bare Cu(111), full inhibitor layer of pentanenitrile (bound by BuCN → C5H8N* + ½ H2), 1.48 nm² cell, 6.1 molecules per nm² by RPBE//r2SCAN+rVV10 (remark: r2SCAN+rVV10 missed its lab check on layers' densities and losses; the full layer is unfavourable at 200 °C and 100 Pa; this layer may not form) => mean reaction energy per molecule 1.50 eV, reaction energy of putting back the most weakly held molecule 2.20 eV